DFT results

rhombohedral BaMoF<sub>6</sub> (space group R-3m)
functional: PBEsol
remark: doubtful: the cell is unstable against strain in DFT
elastic tensor component C<sub>11</sub>: 77.00 GPa
elastic tensor component C<sub>12</sub>: 56.15 GPa
elastic tensor component C<sub>13</sub>: 33.75 GPa
elastic tensor component C<sub>33</sub>: 96.39 GPa
elastic tensor component C<sub>44</sub>: -11.92 GPa

trigonal SrAg<sub>2</sub>SeTe (space group P3m1)
functional: PBEsol
elastic tensor component C<sub>11</sub>: 78.51 GPa
elastic tensor component C<sub>12</sub>: 40.74 GPa
elastic tensor component C<sub>13</sub>: 36.83 GPa
elastic tensor component C<sub>33</sub>: 76.28 GPa
elastic tensor component C<sub>44</sub>: -2.80 GPa

zircon ScVO<sub>4</sub>
functional: MACE-MPA-0 (machine-learned potential)
elastic tensor component C<sub>11</sub>: 225.4 GPa
elastic tensor component C<sub>12</sub>: 95.81 GPa
elastic tensor component C<sub>13</sub>: 105.0 GPa
elastic tensor component C<sub>33</sub>: 277.4 GPa
elastic tensor component C<sub>44</sub>: -10.10 GPa

TiNbV (space group P4/nmm)
functional: PET-OMat-S (machine-learned potential)
elastic tensor component C<sub>11</sub>: 190.8 GPa
elastic tensor component C<sub>12</sub>: 105.0 GPa
elastic tensor component C<sub>13</sub>: 111.4 GPa
elastic tensor component C<sub>33</sub>: 174.7 GPa
elastic tensor component C<sub>44</sub>: -20.33 GPa

orthorhombic TaCuZn<sub>2</sub> (space group Cmmm)
functional: SevenNet-0 (machine-learned potential)
elastic tensor component C<sub>11</sub>: 130.6 GPa
elastic tensor component C<sub>12</sub>: 154.3 GPa
elastic tensor component C<sub>13</sub>: 132.0 GPa
elastic tensor component C<sub>33</sub>: 133.8 GPa
elastic tensor component C<sub>44</sub>: 47.21 GPa

tetragonal PdZn<sub>8</sub> (space group I4/mmm)
functional: SevenNet-0 (machine-learned potential)
elastic tensor component C<sub>11</sub>: 68.26 GPa
elastic tensor component C<sub>12</sub>: 92.09 GPa
elastic tensor component C<sub>13</sub>: 73.63 GPa
elastic tensor component C<sub>33</sub>: 94.53 GPa
elastic tensor component C<sub>44</sub>: -8.01 GPa

tetragonal Ta<sub>5</sub>WRu<sub>4</sub> (space group P4/mmm)
functional: PBEsol
remark: doubtful: the cell is unstable against strain in DFT
elastic tensor component C<sub>11</sub>: 280.9 GPa
elastic tensor component C<sub>12</sub>: 320.0 GPa
elastic tensor component C<sub>13</sub>: 206.7 GPa
elastic tensor component C<sub>33</sub>: 399.7 GPa
elastic tensor component C<sub>44</sub>: 90.61 GPa

tetragonal ZnTe (space group P4/nmm)
functional: optB88-vdW
elastic tensor component C<sub>11</sub>: 66.33 GPa
elastic tensor component C<sub>12</sub>: 6.94 GPa
elastic tensor component C<sub>13</sub>: 11.52 GPa
elastic tensor component C<sub>33</sub>: 16.99 GPa
elastic tensor component C<sub>44</sub>: -1.37 GPa

tetragonal CsSrTeF (space group P4/nmm)
functional: SevenNet-0 (machine-learned potential)
elastic tensor component C<sub>11</sub>: 56.50 GPa
elastic tensor component C<sub>12</sub>: 18.66 GPa
elastic tensor component C<sub>13</sub>: 20.22 GPa
elastic tensor component C<sub>33</sub>: 70.10 GPa
elastic tensor component C<sub>44</sub>: -17.71 GPa
largest normal-mode wavenumber at the simulation cell's Brillouin-zone center: 206.6 1/cm

tetragonal LuBiO<sub>4</sub> (space group I4<sub>1</sub>/a)
functional: PBEsol
remark: doubtful: the cell is unstable against strain in DFT
elastic tensor component C<sub>11</sub>: 282.6 GPa
elastic tensor component C<sub>12</sub>: 119.8 GPa
elastic tensor component C<sub>13</sub>: 72.21 GPa
elastic tensor component C<sub>33</sub>: 229.1 GPa
elastic tensor component C<sub>44</sub>: 25.15 GPa

KNaCdSnS4 (space group I-4)
functional: PET-OMat-S+D3(BJ) (machine-learned potential)
elastic tensor component C<sub>11</sub>: 68.77 GPa
elastic tensor component C<sub>12</sub>: 28.95 GPa
elastic tensor component C<sub>13</sub>: 21.02 GPa
elastic tensor component C<sub>33</sub>: 23.63 GPa
elastic tensor component C<sub>44</sub>: 12.05 GPa

rhombohedral BaSrIrGa (space group R3m)
functional: PET-OMAD-S (machine-learned potential)
elastic tensor component C<sub>11</sub>: 59.79 GPa
elastic tensor component C<sub>12</sub>: 33.99 GPa
elastic tensor component C<sub>13</sub>: -0.01 GPa
elastic tensor component C<sub>33</sub>: -0.05 GPa
elastic tensor component C<sub>44</sub>: -0.03 GPa

Cs3GaF6 (space group R-3)
functional: PBEsol
elastic tensor component C<sub>11</sub>: 43.64 GPa
elastic tensor component C<sub>12</sub>: 31.31 GPa
elastic tensor component C<sub>13</sub>: 25.58 GPa
elastic tensor component C<sub>33</sub>: 46.06 GPa
elastic tensor component C<sub>44</sub>: 7.36 GPa

rhombohedral V<sub>4</sub>Cr (space group R-3m)
functional: SevenNet-0 (machine-learned potential)
elastic tensor component C<sub>11</sub>: 207.0 GPa
elastic tensor component C<sub>12</sub>: 241.7 GPa
elastic tensor component C<sub>13</sub>: 185.1 GPa
elastic tensor component C<sub>33</sub>: 242.8 GPa
elastic tensor component C<sub>44</sub>: 9.87 GPa

Cu2GaAsSe4 (space group I-42m)
functional: PBEsol
remark: doubtful: the cell is unstable against strain in DFT
elastic tensor component C<sub>11</sub>: 82.16 GPa
elastic tensor component C<sub>12</sub>: 63.23 GPa
elastic tensor component C<sub>13</sub>: 58.25 GPa
elastic tensor component C<sub>33</sub>: 79.34 GPa
elastic tensor component C<sub>44</sub>: -7.37 GPa

trigonal Tl<sub>2</sub>CrF<sub>6</sub> (space group P-3m1)
functional: CHGNet 0.3.0 (machine-learned potential)
elastic tensor component C<sub>11</sub>: 19.23 GPa
elastic tensor component C<sub>12</sub>: 31.50 GPa
elastic tensor component C<sub>13</sub>: 9.17 GPa
elastic tensor component C<sub>33</sub>: 34.58 GPa
elastic tensor component C<sub>44</sub>: -3.96 GPa

tetragonal Mg<sub>2</sub>LaZn<sub>4</sub> (space group I4/mmm)
functional: PBEsol
elastic tensor component C<sub>11</sub>: 122.3 GPa
elastic tensor component C<sub>12</sub>: 40.79 GPa
elastic tensor component C<sub>13</sub>: 37.71 GPa
elastic tensor component C<sub>33</sub>: 81.72 GPa
elastic tensor component C<sub>44</sub>: -13.54 GPa

NaLiO2 (space group P-6m2)
functional: MACE-MPA-0+D3(BJ) (machine-learned potential)
elastic tensor component C<sub>11</sub>: 77.31 GPa
elastic tensor component C<sub>12</sub>: 85.42 GPa
elastic tensor component C<sub>13</sub>: -12.26 GPa
elastic tensor component C<sub>33</sub>: 154.7 GPa
elastic tensor component C<sub>44</sub>: -1.80 GPa
enthalpy of mixing ΔH<sub>mix</sub> from the P-6m2 end members LiO and NaO: 177.8 meV atom⁻¹

CaZn2Sn2 (space group I4/mmm)
functional: PET-OMAD-S (machine-learned potential)
elastic tensor component C<sub>11</sub>: 62.24 GPa
elastic tensor component C<sub>12</sub>: 61.98 GPa
elastic tensor component C<sub>13</sub>: 37.66 GPa
elastic tensor component C<sub>33</sub>: 95.51 GPa
elastic tensor component C<sub>44</sub>: 17.41 GPa

tetragonal YNbO<sub>4</sub>
functional: SevenNet-l3i5 (machine-learned potential)
remark: doubtful: the cell is unstable against strain in DFT
elastic tensor component C<sub>11</sub>: 228.2 GPa
elastic tensor component C<sub>12</sub>: 111.7 GPa
elastic tensor component C<sub>13</sub>: 71.45 GPa
elastic tensor component C<sub>33</sub>: 194.5 GPa
elastic tensor component C<sub>44</sub>: 34.44 GPa

tetragonal Mg<sub>2</sub>IrSi<sub>2</sub> (space group P4/mbm)
functional: PBEsol
remark: doubtful: the cell is unstable against strain in DFT
elastic tensor component C<sub>11</sub>: 188.0 GPa
elastic tensor component C<sub>12</sub>: 220.0 GPa
elastic tensor component C<sub>13</sub>: 39.21 GPa
elastic tensor component C<sub>33</sub>: 183.4 GPa
elastic tensor component C<sub>44</sub>: 26.25 GPa

tetragonal Mg<sub>2</sub>Pt<sub>5</sub>As<sub>2</sub> (space group P4/mmm)
functional: r²SCAN
remark: doubtful: the cell is unstable against strain in DFT
elastic tensor component C<sub>11</sub>: 206.4 GPa
elastic tensor component C<sub>12</sub>: 81.95 GPa
elastic tensor component C<sub>13</sub>: 149.0 GPa
elastic tensor component C<sub>33</sub>: 226.9 GPa
elastic tensor component C<sub>44</sub>: -1.62 GPa

Hf3Mn2Pd (space group P4/mmm)
functional: SevenNet-l3i5 (machine-learned potential)
elastic tensor component C<sub>11</sub>: 229.2 GPa
elastic tensor component C<sub>12</sub>: 130.7 GPa
elastic tensor component C<sub>13</sub>: 148.8 GPa
elastic tensor component C<sub>33</sub>: 238.4 GPa
elastic tensor component C<sub>44</sub>: -6.41 GPa

ScHfAg4 (space group P4/mmm)
functional: PET-OMAD-S (machine-learned potential)
elastic tensor component C<sub>11</sub>: 121.5 GPa
elastic tensor component C<sub>12</sub>: 121.4 GPa
elastic tensor component C<sub>13</sub>: 80.27 GPa
elastic tensor component C<sub>33</sub>: 191.9 GPa
elastic tensor component C<sub>44</sub>: 59.29 GPa

cubic Pb<sub>3</sub>SnO (space group Pm-3m)
functional: SevenNet-l3i5 (machine-learned potential)
elastic tensor component C<sub>11</sub>: 93.56 GPa
elastic tensor component C<sub>12</sub>: 52.00 GPa
elastic tensor component C<sub>44</sub>: -0.90 GPa
largest normal-mode wavenumber at the simulation cell's Brillouin-zone center: 50.67 1/cm

tetragonal Mn<sub>3</sub>Co (space group P4/mmm)
functional: SevenNet-l3i5 (machine-learned potential)
remark: doubtful: it relaxed to a cell whose proportions differ from the given one's by over 8%
elastic tensor component C<sub>11</sub>: 272.0 GPa
elastic tensor component C<sub>12</sub>: 319.0 GPa
elastic tensor component C<sub>13</sub>: 257.6 GPa
elastic tensor component C<sub>33</sub>: 435.5 GPa
elastic tensor component C<sub>44</sub>: 160.2 GPa

rhombohedral Sr<sub>3</sub>Nb<sub>2</sub>O<sub>8</sub> (space group R-3m)
functional: SevenNet-l3i5+D3(BJ) (machine-learned potential)
elastic tensor component C<sub>11</sub>: 97.47 GPa
elastic tensor component C<sub>12</sub>: 44.52 GPa
elastic tensor component C<sub>13</sub>: 70.85 GPa
elastic tensor component C<sub>33</sub>: 206.4 GPa
elastic tensor component C<sub>44</sub>: -10.55 GPa
largest normal-mode wavenumber at the simulation cell's Brillouin-zone center: 865.6 1/cm

trigonal Ta<sub>3</sub>Cu<sub>2</sub>Al<sub>3</sub> (space group P3m1)
functional: EAM (force field)
elastic tensor component C<sub>11</sub>: 53.97 GPa
elastic tensor component C<sub>12</sub>: 122.5 GPa
elastic tensor component C<sub>13</sub>: 36.10 GPa
elastic tensor component C<sub>33</sub>: 130.4 GPa
elastic tensor component C<sub>44</sub>: -22.53 GPa

Co7Pt6 (space group R-3m)
functional: MEAM (force field)
elastic tensor component C<sub>11</sub>: 638.1 GPa
elastic tensor component C<sub>12</sub>: -212.7 GPa
elastic tensor component C<sub>13</sub>: 79.53 GPa
elastic tensor component C<sub>33</sub>: 531.1 GPa
elastic tensor component C<sub>44</sub>: -1906 GPa

tetragonal ScNbGe (space group P4/nmm)
functional: PET-OMAD-S (machine-learned potential)
remark: doubtful: the cell is unstable against strain in DFT
elastic tensor component C<sub>11</sub>: 104.1 GPa
elastic tensor component C<sub>12</sub>: 131.9 GPa
elastic tensor component C<sub>13</sub>: 72.41 GPa
elastic tensor component C<sub>33</sub>: 208.9 GPa
elastic tensor component C<sub>44</sub>: 57.01 GPa

rhombohedral Ba<sub>8</sub>Ir<sub>4</sub>AlGa<sub>3</sub> (space group R3m)
functional: PET-OMAD-S (machine-learned potential)
elastic tensor component C<sub>11</sub>: 51.25 GPa
elastic tensor component C<sub>12</sub>: 30.42 GPa
elastic tensor component C<sub>13</sub>: -0.18 GPa
elastic tensor component C<sub>33</sub>: -0.04 GPa
elastic tensor component C<sub>44</sub>: -0.05 GPa
largest normal-mode wavenumber at the simulation cell's Brillouin-zone center: 298.7 1/cm

HfRhCuZn (space group F-43m)
functional: MACE-MPA-0 (machine-learned potential)
elastic tensor component C<sub>11</sub>: 141.1 GPa
elastic tensor component C<sub>12</sub>: 145.4 GPa
elastic tensor component C<sub>44</sub>: 56.06 GPa